{"formula": "Ni3CuAl2", "sg": "P4/mmm", "xc": "PET-OMat-S (machine-learned potential)", "ΔE_f [eV per atom]": -0.45}
{"formula": "Co₄IrRh₂", "sg": "C2/m", "xc": "MACE-MPA-0 (machine-learned potential)", "ΔE_f [eV per atom]": 0.06}
{"formula": "copper bismuthate", "sg": "P4/ncc", "xc": "r2SCAN+D4", "remark": "not the ground state; doubtful: it includes the strain energy of another functional's geometry", "ΔE_f [eV per atom]": -1.20}
{"formula": "Pb₃Ru₂Sn", "sg": "Fmm2", "xc": "r2SCAN", "ΔE_f [eV per atom]": 0.16}
{"formula": "HfNb4N5", "sg": "I4/m", "xc": "PBEsol", "ΔE_f [eV per atom]": -1.36}
{"formula": "AsGa₄N₃", "sg": "Cm", "xc": "r2SCAN", "ΔE_f [eV per atom]": -0.28}
{"formula": "LiO₃Ru", "sg": "C2/m", "xc": "r2SCAN", "ΔE_f [eV per atom]": -1.42}
{"formula": "MoNbSe₄", "sg": "C2/m", "case": "two-dimensional crystal, 1 layer", "xc": "HSE06+D3(BJ)", "remark": "doubtful: it includes the strain energy of another functional's geometry", "ΔE_f [eV per atom]": -0.65}
{"formula": "CdCu₂Se₃SnTe", "sg": "Cm", "xc": "PBEsol", "ΔE_f [eV per atom]": -0.29}
{"formula": "AuBr₄K₂", "sg": "P4/mmm", "xc": "rSCAN", "ΔE_f [eV per atom]": -1.31}
{"formula": "Ru2CoNi", "sg": "R-3m", "xc": "r2SCAN", "remark": "doubtful", "ΔE_f [eV per atom]": 0.20}
{"formula": "TiTaCo2", "sg": "P4/mmm", "xc": "HSE06", "remark": "doubtful: it includes the strain energy of another functional's geometry", "ΔE_f [eV per atom]": -0.02}
{"formula": "AuPt₅", "sg": "P4/mmm", "xc": "HSE06", "remark": "doubtful: it includes the strain energy of another functional's geometry", "ΔE_f [eV per atom]": 0.01}
{"formula": "C₂CrSc₂", "sg": "C2/m", "xc": "PBEsol", "ΔE_f [eV per atom]": -0.41}
{"formula": "ZrTiSn", "sg": "I4/mmm", "xc": "GAM", "remark": "doubtful: it includes the strain energy of another functional's geometry", "ΔE_f [eV per atom]": -0.36}
{"formula": "niobium digermanide", "sg": "P6₄22", "measured": "formation enthalpy -20.8 kcal/mol (298 K)", "xc": "HSE06", "remark": "doubtful: it includes the strain energy of another functional's geometry", "ΔE_f [eV per atom]": -0.41}
{"formula": "BiGaInSn₅", "sg": "P4/mmm", "xc": "PBEsol", "ΔE_f [eV per atom]": 0.03}
{"formula": "Cu2Rh2Al7", "sg": "C2/m", "xc": "MS-PBEl", "remark": "doubtful: it includes the strain energy of another functional's geometry", "ΔE_f [eV per atom]": -0.55}
{"formula": "Fe₄Pt₅", "sg": "I4/mmm", "xc": "PBEsol", "ΔE_f [eV per atom]": -0.13}
{"formula": "Ge₂HfRu₃SiZr₂", "sg": "Amm2", "xc": "PBEsol", "ΔE_f [eV per atom]": -0.91}
{"formula": "Nb₂Ta₉V₃", "sg": "P1", "xc": "HSE06", "ΔE_f [eV per atom]": 0.04}
{"formula": "SnHg3S4", "sg": "I-42m", "xc": "optB88-vdW", "remark": "doubtful: it includes the strain energy of another functional's geometry", "ΔE_f [eV per atom]": -0.40}
{"formula": "MoNi₈V", "sg": "P4/m", "xc": "r2SCAN", "ΔE_f [eV per atom]": -0.09}
{"formula": "Ag₄BiLi₂Rb₆Sb₃", "sg": "Cm", "xc": "PBEsol", "ΔE_f [eV per atom]": -0.30}